Formula	System	Theory	Remark	s-projected atomic spin population (PAW sphere) [electrons]	on-site p spin magnetisation within the PAW radius [electrons]	d-projected spin population within the atomic PAW sphere [electrons]
low-density amorphous structure of InGaZnO₄ at 5.53 grams per cubic centimetre	Zn atom (neighbours O at 1.94, 2.00 and 2.03 Å; nearest metal Zn at 2.74 Å; 2.17 Å from the defect) at an O vacancy holding one H (charge 0; as H on metal; the missing O was bonded to 3 In and 1 Zn; nearest metals In at 1.8 Å, Zn at 2.2 Å, In at 2.5 Å, In at 2.7 Å and In at 2.8 Å)	LAK on r2SCAN geometries	a learned potential made the glass; it may ionize in a larger cell; this form is never the stable one in HSE06	0.057	0.056	0.012